tetragonal ordered Cs0.5K0.5HI2 in I422, no. 97 | DFT-PBEsol | calculated lowest direct band-gap energy E_dir 3.747 eV
AgAlSnTe4 in I-4 | DSH | calculated lowest direct band-gap energy E_dir 1.807 eV